{"formula": "triclinic ordered H₂Al₀.₅In₀.₅Cl₅", "sg": "P1", "xc": "LDA", "calculated band gap [eV]": 3.2}
{"formula": "MnNi5", "sg": "Cmmm", "xc": "LDA", "calculated band gap [eV]": 0.0}
{"formula": "rhombohedral MgCaNa₂Br₆", "sg": "R3", "xc": "HSE06", "calculated band gap [eV]": 5.4}
{"formula": "triclinic ordered KInI₀.₅Br₂.₅", "sg": "P1", "xc": "HISS+SOC", "calculated band gap [eV]": 2.3}
{"formula": "Ge2SeTe", "sg": "Cm", "case": "(010) surface, 6.1 Å film", "xc": "GW (G0W0 from PBE)", "calculated band gap [eV]": 1.6}
{"formula": "orthorhombic ordered Cd₀.₅Hg₀.₅S₀.₅Se₀.₅", "sg": "Pmn2₁", "case": "(100) slab, 6.3 Å thick film", "xc": "r2SCAN", "calculated band gap [eV]": 1.8}
{"formula": "monoclinic FeSrN₂", "sg": "P2₁/c", "case": "(110) slab, 8.8 Å thick film", "xc": "PBEsol", "calculated band gap [eV]": 0.0}
{"formula": "Na3GaH6", "sg": "Fm-3m", "xc": "HSE06", "calculated band gap [eV]": 1.8}